{"formula": "Ag3Sb", "sg": "P63/mmc", "xc": "PBEsol+D3", "mean density of states in a window of roughly ±0.4 eV centred on EF [states/eV per atom]": 0.283}